First-principles data

crystal, system, functional, remark, result
MgO(100)-supported Sb_3 cluster (bare support), "lowest form found, unreacted with the surface", PBEsol, the same calculation in r2SCAN+rVV10 missed its lab check; the flat form isn't level, "average adatom–adatom binding energy per atom of the cluster, isolated-adatom reference (positive = attractive) 1.60 eV; adatom detachment energy (one atom, final state an isolated adatom) 2.29 eV; per-atom atomization energy of the supported cluster, to free atoms and the bare surface 2.36 eV"
Sb2 adsorbed on clean wurtzite ZnO(101̄0), "lowest form found, unreacted with the surface", rev-vdW-DF2, the same calculation in r2SCAN+rVV10 missed its lab check, "average adatom–adatom binding energy per atom of the cluster, isolated-adatom reference (positive = attractive) 0.82 eV; adatom detachment energy (one atom, final state an isolated adatom) 1.64 eV; per-atom atomization energy of the supported cluster, to free atoms and the bare surface 2.74 eV"
GaN(101̄0)-supported Bi_4 cluster (bare support), "lowest form found, unreacted with the surface", PBEsol, the same calculation in r2SCAN+rVV10 missed its lab check, "average adatom–adatom binding energy per atom of the cluster, isolated-adatom reference (positive = attractive) 1.00 eV; adatom detachment energy (one atom, final state an isolated adatom) 1.81 eV; per-atom atomization energy of the supported cluster, to free atoms and the bare surface 3.21 eV; energy required to break up into separate 2- and 2-atom clusters on the surface 0.81 eV"
3-atom Ta cluster on TiN(111) terminated by a complete NH layer at the positions of the next N layer, "lowest form found, including any reaction with the surface", PBEsol, "the same calculation in r2SCAN+rVV10 missed its lab check; it reacts with the surface, and a lower structure may well be missing; an idealized termination", "average adatom–adatom binding energy per atom of the cluster, isolated-adatom reference (positive = attractive) 0.21 eV; energy per metal atom referenced to the bulk phase of the metal -0.09 eV"